low-density amorphous structure of InGaZnO₄ at 5.53 grams per cubic centimetre, H atom (neighbours In at 1.91 Å (which has 5 O), In at 2.00 Å (4 O), In at 2.32 Å (4 O); nearest O at 2.38 and 2.46 Å) at an O vacancy holding two H (charge +2; as one H on metal and a hydroxyl; the missing O was bonded to 4 In; nearest metals In at 2.3 Å, In at 2.3 Å, In at 2.3 Å, In at 2.6 Å and Ga at 3.6 Å) by LAK on r2SCAN geometries (remark: such values missed their lab check, which had only other elements; a learned potential made the glass) → ²H quadrupole coupling constant C_Q 0.031 MHz, η (EFG) 0.57